Relaxed structures from a DFT study of the ligand transfer F* + TiCl4 → Cl* + TiFCl3, which hands Cl to a top Al atom (originally bonded to 3 O and 3 F; already with 2 Cl in place of as many F) on fluorinated α-Al2O3(0001), with 15.3 F per nm²

They can include metastable forms and reference structures, such as a clean host or a free molecule. Learned potentials proposed many of the starting structures, and made any amorphous part.

A slab (Al42Cl6F40O42Ti), relaxed in r2SCAN+rVV10 with the first 28 atoms held:
131
Lattice="12.5758 0 0 -6.2879 10.891 0 0 0 25" pbc="T T F"
F 10.91 0.639 6
F 1.387 1.123 6.001
F 3.873 1.349 6.001
F 6.419 2.195 6.001
F 9.472 2.679 6
F -0.618 2.905 6
F 1.928 3.751 6
F 4.981 4.235 6
F 7.466 4.461 6
F -2.563 5.307 6
F 0.489 5.791 6
F 2.975 6.017 6
F 5.521 6.863 6
F -4.002 7.347 6
F -1.516 7.573 6
F 1.03 8.419 6.001
F 4.082 8.903 6
F 6.568 9.129 6
F -3.462 9.975 6
F -0.409 10.459 6
F 2.077 10.684 6
Al 5.391 1.038 6.824
Al 0.899 2.593 6.824
Al 8.984 4.149 6.824
Al 4.492 5.705 6.824
Al 0.001 7.261 6.824
Al -4.491 8.817 6.824
Al 3.594 10.373 6.824
Al 6.287 3.631 7.148
Al 0.9 9.854 7.149
Al 2.695 0.518 7.156
Al 10.783 2.073 7.157
Al 1.795 5.185 7.153
Al -2.694 6.743 7.15
Al 5.39 8.299 7.155
O 4.281 0.075 8.061
O 6.781 0.561 8.057
O 9.614 0.925 8.071
O -0.207 1.624 8.093
O 2.279 2.101 8.078
O 5.111 2.48 8.06
O 7.871 3.191 8.059
O 10.372 3.668 8.062
O 0.62 4.029 8.067
O 3.378 4.738 8.064
O 5.877 5.222 8.062
O 8.701 5.596 8.062
O -1.108 6.3 8.055
O 1.389 6.779 8.06
O 4.213 7.145 8.06
O 6.973 7.861 8.067
O -3.104 8.338 8.065
O -0.273 8.701 8.054
O 2.484 9.415 8.059
O 4.983 9.898 8.082
O -4.767 10.262 8.083
Al 8.088 1.561 8.87
Al 3.591 3.106 8.879
Al -0.897 4.672 8.872
Al 7.18 6.228 8.877
Al 2.695 7.783 8.872
Al -1.787 9.332 8.871
Al -6.283 10.882 8.92
Al 5.392 1.033 9.415
Al 8.979 4.161 9.416
Al 4.483 5.702 9.418
Al 0.004 7.257 9.414
Al -4.486 8.825 9.436
Al 3.6 10.378 9.436
Al 0.892 2.573 9.454
O 8.36 0.117 10.23
O 3.876 1.676 10.227
O 6.685 2.042 10.232
O 9.173 2.522 10.22
O 4.7 4.076 10.237
O 7.462 4.786 10.236
O -2.287 5.172 10.21
O 0.211 5.624 10.226
O 2.961 6.327 10.23
O 5.796 6.698 10.226
O 8.295 7.195 10.249
O -1.513 7.891 10.221
O 1.309 8.258 10.226
O 3.797 8.727 10.22
O -3.164 9.819 10.247
O -0.66 10.283 10.206
O 11.193 0.503 10.301
O 1.12 0.935 10.33
O -0.633 3.222 10.259
O 2.197 3.585 10.251
O 6.556 9.441 10.259
Al 0.912 9.85 11.142
Al 2.756 0.519 11.182
Al 10.723 2.114 11.17
Al 6.283 3.637 11.154
Al 1.786 5.185 11.157
Al -2.69 6.75 11.152
Al 5.364 8.266 11.151
Al 8.044 1.558 11.461
Al 3.6 3.125 11.473
Al -0.914 4.684 11.463
Al 7.188 6.22 11.474
Al 2.682 7.769 11.464
Al -1.754 9.33 11.46
Al 6.261 10.842 11.552
F -2.079 3.62 12.239
F -2.106 10.862 12.245
F 7.038 0.391 12.294
F 9.542 1.258 12.296
F 2.621 1.952 12.327
F 5.112 2.809 12.305
F 7.585 3.029 12.3
F 0.594 4.383 12.313
F 3.096 4.585 12.309
F 6.155 5.066 12.301
F 8.705 5.925 12.307
F -1.375 6.152 12.293
F 1.643 6.627 12.295
F 4.185 7.413 12.29
F 6.648 7.654 12.319
F -2.755 8.169 12.314
F -0.243 8.995 12.287
F 2.228 9.255 12.287
F 5.124 9.684 12.266
Cl -0.397 1.631 12.922
Cl -4.652 10.221 12.867
Cl 9.192 0.346 15.319
Cl 2.333 7.731 15.297
Cl 5.652 8.989 15.466
Ti 3.594 9.322 16.077
Cl 3.482 9.326 18.246

A slab (Al42Cl6F40O42Ti), relaxed in r2SCAN+rVV10 with the first 28 atoms held:
131
Lattice="12.5758 0 0 -6.2879 10.891 0 0 0 25" pbc="T T F"
F 10.91 0.639 6
F 1.387 1.123 6.001
F 3.873 1.349 6.001
F 6.419 2.195 6.001
F 9.472 2.679 6
F -0.618 2.905 6
F 1.928 3.751 6
F 4.981 4.235 6
F 7.466 4.461 6
F -2.563 5.307 6
F 0.489 5.791 6
F 2.975 6.017 6
F 5.521 6.863 6
F -4.002 7.347 6
F -1.516 7.573 6
F 1.03 8.419 6.001
F 4.082 8.903 6
F 6.568 9.129 6
F -3.462 9.975 6
F -0.409 10.459 6
F 2.077 10.684 6
Al 5.391 1.038 6.824
Al 0.899 2.593 6.824
Al 8.984 4.149 6.824
Al 4.492 5.705 6.824
Al 0.001 7.261 6.824
Al -4.491 8.817 6.824
Al 3.594 10.373 6.824
Al 6.287 3.631 7.148
Al -2.694 6.744 7.15
Al 0.901 9.854 7.149
Al 2.695 0.518 7.156
Al 10.783 2.073 7.158
Al 1.795 5.185 7.153
Al 5.39 8.299 7.155
O 4.281 0.075 8.061
O 6.781 0.561 8.057
O 9.613 0.925 8.071
O -0.207 1.624 8.094
O 2.279 2.102 8.079
O 5.111 2.48 8.06
O 7.871 3.191 8.059
O 10.373 3.668 8.063
O 0.62 4.029 8.067
O 3.378 4.738 8.064
O 5.877 5.222 8.061
O 8.702 5.595 8.061
O -1.108 6.3 8.055
O 1.389 6.778 8.06
O 4.213 7.146 8.06
O 6.973 7.861 8.066
O -3.104 8.338 8.065
O -0.273 8.701 8.054
O 2.484 9.415 8.059
O 4.983 9.898 8.082
O -4.766 10.262 8.083
Al 8.087 1.56 8.869
Al 3.591 3.106 8.879
Al -0.897 4.672 8.873
Al 7.18 6.228 8.876
Al 2.694 7.783 8.873
Al -1.787 9.332 8.871
Al -6.283 10.882 8.92
Al 5.391 1.034 9.415
Al 8.979 4.16 9.416
Al 4.482 5.702 9.417
Al 0.004 7.258 9.414
Al -4.485 8.825 9.435
Al 3.6 10.379 9.436
Al 0.892 2.574 9.455
O 8.359 0.117 10.229
O 3.876 1.677 10.228
O 6.685 2.043 10.231
O 9.174 2.521 10.221
O 4.699 4.077 10.237
O 7.462 4.786 10.235
O -2.286 5.172 10.21
O 0.211 5.625 10.228
O 2.961 6.328 10.231
O 5.796 6.697 10.224
O 8.296 7.195 10.247
O -1.514 7.892 10.22
O 1.31 8.258 10.226
O 3.797 8.727 10.221
O -3.165 9.82 10.248
O -0.661 10.284 10.206
O 11.193 0.503 10.301
O 1.121 0.936 10.331
O -0.634 3.222 10.261
O 2.197 3.587 10.252
O 6.557 9.442 10.257
Al 5.366 8.266 11.148
Al 0.912 9.851 11.141
Al 2.756 0.52 11.183
Al 10.724 2.112 11.172
Al 6.282 3.639 11.153
Al 1.786 5.188 11.161
Al -2.69 6.75 11.151
Al 8.044 1.561 11.458
Al 3.599 3.127 11.474
Al -0.915 4.682 11.464
Al 7.189 6.219 11.472
Al 2.684 7.772 11.466
Al -1.756 9.33 11.459
Al 6.262 10.842 11.552
F -2.082 3.619 12.241
F -2.106 10.862 12.246
F 7.036 0.393 12.291
F 9.54 1.25 12.297
F 2.621 1.953 12.328
F 5.112 2.808 12.305
F 7.587 3.034 12.295
F 0.593 4.385 12.315
F 3.096 4.587 12.311
F 6.154 5.068 12.302
F 8.705 5.924 12.306
F -1.375 6.151 12.293
F 1.647 6.631 12.301
F 4.187 7.413 12.288
F 6.651 7.654 12.316
F -2.755 8.169 12.313
F -0.244 8.993 12.281
F 2.223 9.253 12.291
F 5.131 9.68 12.264
Cl -0.403 1.63 12.925
Cl -4.653 10.22 12.87
Cl 3.927 9.904 15.236
Cl 8.573 2.165 15.295
Cl 0.388 10.053 15.382
Ti 8.519 0.116 16.022
Cl 8.607 0.124 18.192

A slab (Al42Cl6F40O42Ti), relaxed in r2SCAN+rVV10 with the first 28 atoms held:
131
Lattice="12.5758 0 0 -6.2879 10.891 0 0 0 25" pbc="T T F"
F 10.91 0.639 6
F 1.387 1.123 6.001
F 3.873 1.349 6.001
F 6.419 2.195 6.001
F 9.472 2.679 6
F -0.618 2.905 6
F 1.928 3.751 6
F 4.981 4.235 6
F 7.466 4.461 6
F -2.563 5.307 6
F 0.489 5.791 6
F 2.975 6.017 6
F 5.521 6.863 6
F -4.002 7.347 6
F -1.516 7.573 6
F 1.03 8.419 6.001
F 4.082 8.903 6
F 6.568 9.129 6
F -3.462 9.975 6
F -0.409 10.459 6
F 2.077 10.684 6
Al 5.391 1.038 6.824
Al 0.899 2.593 6.824
Al 8.984 4.149 6.824
Al 4.492 5.705 6.824
Al 0.001 7.261 6.824
Al -4.491 8.817 6.824
Al 3.594 10.373 6.824
Al 6.287 3.631 7.148
Al 0.9 9.854 7.149
Al 2.695 0.518 7.156
Al 10.783 2.073 7.158
Al 1.795 5.185 7.153
Al -2.694 6.744 7.15
Al 5.39 8.299 7.155
O 4.281 0.075 8.061
O 6.781 0.561 8.057
O 9.614 0.925 8.071
O -0.208 1.624 8.094
O 2.279 2.101 8.078
O 5.111 2.48 8.06
O 7.871 3.191 8.059
O 10.372 3.667 8.063
O 0.62 4.029 8.066
O 3.378 4.738 8.064
O 5.877 5.222 8.061
O 8.701 5.595 8.061
O -1.108 6.3 8.055
O 1.389 6.779 8.06
O 4.213 7.146 8.06
O 6.973 7.861 8.067
O -3.104 8.338 8.065
O -0.273 8.701 8.054
O 2.484 9.415 8.059
O 4.983 9.898 8.082
O -4.767 10.262 8.083
Al 8.087 1.56 8.871
Al 3.591 3.106 8.879
Al -0.897 4.672 8.871
Al 7.18 6.228 8.876
Al 2.694 7.783 8.873
Al -1.787 9.332 8.871
Al -6.283 10.882 8.921
Al 5.392 1.034 9.416
Al 8.979 4.16 9.416
Al 4.483 5.702 9.417
Al 0.004 7.258 9.414
Al -4.486 8.825 9.436
Al 3.6 10.379 9.437
Al 0.891 2.573 9.454
O 8.36 0.118 10.232
O 3.875 1.677 10.228
O 6.685 2.043 10.233
O 9.173 2.523 10.221
O 4.7 4.077 10.237
O 7.462 4.785 10.236
O -2.287 5.172 10.209
O 0.21 5.624 10.224
O 2.962 6.327 10.23
O 5.796 6.697 10.224
O 8.296 7.195 10.246
O -1.513 7.892 10.22
O 1.31 8.259 10.226
O 3.797 8.727 10.222
O -3.164 9.82 10.247
O -0.66 10.284 10.207
O 11.191 0.503 10.303
O 1.119 0.935 10.331
O -0.634 3.222 10.259
O 2.197 3.585 10.251
O 6.556 9.442 10.259
Al 5.366 8.266 11.148
Al 0.913 9.85 11.144
Al 2.755 0.52 11.182
Al 10.723 2.114 11.172
Al 6.282 3.639 11.155
Al 1.785 5.185 11.156
Al -2.689 6.75 11.151
Al 8.043 1.56 11.461
Al 3.599 3.127 11.474
Al -0.914 4.684 11.462
Al 7.189 6.219 11.472
Al 2.682 7.769 11.465
Al -1.755 9.33 11.459
Al 6.259 10.842 11.555
F -2.08 3.622 12.24
F -2.107 10.863 12.244
F 7.038 0.39 12.295
F 9.539 1.262 12.302
F 2.621 1.953 12.328
F 5.111 2.811 12.306
F 7.584 3.031 12.301
F 0.593 4.383 12.312
F 3.094 4.588 12.31
F 6.154 5.069 12.303
F 8.706 5.924 12.305
F -1.373 6.153 12.292
F 1.636 6.627 12.287
F 4.187 7.411 12.287
F 6.653 7.656 12.312
F -2.755 8.169 12.312
F -0.245 8.996 12.285
F 2.226 9.25 12.292
F 5.127 9.68 12.27
Cl -0.396 1.634 12.921
Cl -4.652 10.222 12.869
Cl 3.312 10.799 15.191
Cl 2.493 7.343 15.266
Cl 5.891 8.373 15.382
Ti 3.867 8.862 15.997
Cl 3.771 8.929 18.166

A slab (Al42Cl3F39O42), relaxed in r2SCAN+rVV10 with the first 28 atoms held:
126
Lattice="12.5758 0 0 -6.2879 10.891 0 0 0 25" pbc="T T F"
F 10.91 0.639 6
F 1.387 1.123 6.001
F 3.873 1.349 6.001
F 6.419 2.195 6.001
F 9.472 2.679 6
F -0.618 2.905 6
F 1.928 3.751 6
F 4.981 4.235 6
F 7.466 4.461 6
F -2.563 5.307 6
F 0.489 5.791 6
F 2.975 6.017 6
F 5.521 6.863 6
F -4.002 7.347 6
F -1.516 7.573 6
F 1.03 8.419 6.001
F 4.082 8.903 6
F 6.568 9.129 6
F -3.462 9.975 6
F -0.409 10.459 6
F 2.077 10.684 6
Al 5.391 1.038 6.824
Al 0.899 2.593 6.824
Al 8.984 4.149 6.824
Al 4.492 5.705 6.824
Al 0.001 7.261 6.824
Al -4.491 8.817 6.824
Al 3.594 10.373 6.824
Al 6.289 3.63 7.143
Al 1.798 5.187 7.147
Al -2.694 6.742 7.147
Al 0.899 9.854 7.148
Al 2.672 0.511 7.162
Al 10.799 2.058 7.162
Al 5.395 8.323 7.162
O 9.576 0.934 8.046
O 2.309 2.132 8.045
O 6.981 7.825 8.044
O 4.278 0.076 8.073
O 6.767 0.553 8.07
O -0.2 1.635 8.085
O 5.121 2.482 8.064
O 7.866 3.193 8.063
O 10.372 3.666 8.072
O 0.631 4.049 8.063
O 3.384 4.755 8.07
O 5.878 5.215 8.063
O 8.715 5.584 8.069
O -1.109 6.297 8.076
O 1.39 6.781 8.076
O 4.216 7.149 8.072
O -3.096 8.321 8.064
O -0.278 8.704 8.076
O 2.467 9.413 8.063
O 4.972 9.901 8.085
O -4.77 10.247 8.085
Al 8.073 1.56 8.867
Al 3.603 3.119 8.867
Al -0.887 4.66 8.873
Al 7.189 6.212 8.866
Al 2.698 7.793 8.872
Al -1.807 9.33 8.873
Al 0.002 0 9.128
Al 5.4 1.038 9.412
Al 0.92 2.578 9.403
Al 8.977 4.158 9.41
Al 4.488 5.695 9.411
Al 0.001 7.261 9.435
Al -4.514 8.805 9.403
Al 3.598 10.4 9.404
O 8.339 0.116 10.239
O 11.13 0.504 10.22
O 1.161 1.004 10.215
O 3.893 1.68 10.23
O 6.694 2.04 10.245
O 9.172 2.531 10.226
O -0.599 3.211 10.229
O 2.22 3.613 10.239
O 4.709 4.074 10.244
O 7.463 4.776 10.244
O 5.799 6.677 10.227
O 8.308 7.162 10.238
O 3.808 8.766 10.229
O 6.575 9.381 10.209
O -3.208 9.805 10.232
O -2.279 5.111 10.273
O 0.223 5.631 10.263
O 3.004 6.361 10.274
O -1.522 7.884 10.261
O 1.302 8.268 10.263
O -0.722 10.311 10.274
Al 2.661 0.563 10.995
Al 10.752 2.028 10.99
Al 5.447 8.301 10.988
Al 6.289 3.629 11.158
Al 1.822 5.205 11.168
Al -2.69 6.711 11.167
Al 0.871 9.866 11.168
Al 8.096 1.551 11.472
Al 3.586 3.106 11.47
Al -0.868 4.619 11.479
Al 7.187 6.231 11.47
Al 2.724 7.829 11.478
Al -1.853 9.334 11.479
F 7.059 0.419 12.328
F 9.653 1.232 12.268
F 2.534 1.919 12.274
F 5.101 2.793 12.313
F 7.608 3.02 12.312
F -1.719 3.303 12.328
F 0.655 4.366 12.324
F 3.124 4.568 12.327
F 6.157 5.077 12.313
F 8.685 5.902 12.327
F -1.402 6.059 12.342
F 1.745 6.646 12.343
F 6.682 7.737 12.269
F 4.289 7.756 12.332
F -2.832 8.14 12.321
F -0.338 9.077 12.342
F 2.181 9.274 12.324
F -2.572 10.725 12.337
Cl -6.181 10.827 13.109
Al -5.623 10.223 15.033
Cl -4.36 8.614 15.247
Cl -0.082 0.384 16.638

A slab (Al42Cl6F40O42Ti), relaxed in r2SCAN+rVV10 with the first 28 atoms held:
131
Lattice="12.5758 0 0 -6.2879 10.891 0 0 0 25" pbc="T T F"
F 10.91 0.639 6
F 1.387 1.123 6.001
F 3.873 1.349 6.001
F 6.419 2.195 6.001
F 9.472 2.679 6
F -0.618 2.905 6
F 1.928 3.751 6
F 4.981 4.235 6
F 7.466 4.461 6
F -2.563 5.307 6
F 0.489 5.791 6
F 2.975 6.017 6
F 5.521 6.863 6
F -4.002 7.347 6
F -1.516 7.573 6
F 1.03 8.419 6.001
F 4.082 8.903 6
F 6.568 9.129 6
F -3.462 9.975 6
F -0.409 10.459 6
F 2.077 10.684 6
Al 5.391 1.038 6.824
Al 0.899 2.593 6.824
Al 8.984 4.149 6.824
Al 4.492 5.705 6.824
Al 0.001 7.261 6.824
Al -4.491 8.817 6.824
Al 3.594 10.373 6.824
Al 6.287 3.631 7.148
Al 0.9 9.854 7.148
Al 2.695 0.518 7.156
Al 10.783 2.073 7.158
Al 1.795 5.185 7.153
Al -2.694 6.743 7.15
Al 5.39 8.299 7.156
O 4.28 0.075 8.061
O 6.781 0.561 8.057
O 9.614 0.925 8.071
O -0.207 1.624 8.094
O 2.279 2.101 8.078
O 5.111 2.481 8.06
O 7.871 3.191 8.059
O 10.372 3.667 8.063
O 0.62 4.029 8.067
O 3.378 4.738 8.064
O 5.877 5.223 8.062
O 8.701 5.596 8.062
O -1.108 6.3 8.055
O 1.389 6.778 8.059
O 4.213 7.146 8.06
O 6.973 7.861 8.067
O -3.104 8.338 8.065
O -0.274 8.701 8.054
O 2.484 9.415 8.059
O 4.983 9.898 8.082
O -4.767 10.262 8.083
Al 8.087 1.56 8.869
Al 3.59 3.106 8.879
Al -0.897 4.671 8.872
Al 7.18 6.228 8.877
Al 2.694 7.783 8.872
Al -1.787 9.332 8.87
Al -6.283 10.882 8.921
Al 5.392 1.035 9.415
Al 8.979 4.161 9.417
Al 4.483 5.702 9.418
Al 0.003 7.257 9.413
Al -4.486 8.824 9.436
Al 3.601 10.379 9.436
Al 0.891 2.573 9.455
O 8.361 0.118 10.228
O 3.876 1.677 10.228
O 6.685 2.043 10.231
O 9.174 2.522 10.222
O 4.7 4.077 10.237
O 7.462 4.786 10.237
O -2.286 5.173 10.211
O 0.211 5.624 10.226
O 2.962 6.327 10.23
O 5.795 6.698 10.226
O 8.295 7.195 10.249
O -1.514 7.892 10.221
O 1.309 8.258 10.223
O 3.797 8.727 10.222
O -3.165 9.82 10.248
O -0.661 10.284 10.203
O 11.192 0.503 10.303
O 1.12 0.935 10.331
O -0.634 3.222 10.26
O 2.197 3.586 10.251
O 6.556 9.441 10.259
Al 0.911 9.851 11.134
Al 2.755 0.52 11.183
Al 10.723 2.114 11.174
Al 6.283 3.638 11.155
Al 1.786 5.185 11.157
Al -2.689 6.751 11.152
Al 5.364 8.266 11.152
Al 8.044 1.56 11.46
Al 3.6 3.126 11.474
Al -0.914 4.684 11.463
Al 7.188 6.22 11.474
Al 2.682 7.77 11.463
Al -1.756 9.331 11.459
Al 6.261 10.842 11.553
F -2.079 3.622 12.241
F -2.107 10.863 12.245
F 7.035 0.389 12.284
F 9.537 1.26 12.304
F 2.621 1.953 12.328
F 5.111 2.808 12.306
F 7.583 3.029 12.301
F 0.594 4.384 12.313
F 3.096 4.587 12.31
F 6.154 5.068 12.303
F 8.706 5.925 12.307
F -1.373 6.153 12.294
F 1.643 6.627 12.292
F 4.182 7.415 12.292
F 6.648 7.653 12.319
F -2.755 8.169 12.314
F -0.244 8.998 12.283
F 2.22 9.253 12.287
F 5.13 9.681 12.27
Cl -0.397 1.632 12.922
Cl -4.652 10.22 12.87
Cl 3.518 10.274 15.134
Cl 0.944 7.821 15.219
Cl 6.402 0.377 15.418
Ti 1.58 9.76 15.969
Cl 1.735 9.666 18.134
